{"formula": "PbPdSr₄", "sg": "Pmn2₁", "case": "ε_[010] = -3.6%, uniaxial", "xc": "DFT-PBE", "N(E) within ~0.4 eV of EF [states/eV per atom]": 0.598, "E_strained − E_unstrained [meV/atom]": 3.711, "applied uniaxial stress (σ > 0 for tension) [GPa]": -0.876}
{"formula": "ordered Ta₀.₅Nb₀.₅W", "sg": "C2/m", "case": "C2/m ordered phase, 67% dissimilar pairs", "xc": "DFT (LDA)", "N(E) within ~0.4 eV of EF [states/eV per atom]": 0.656}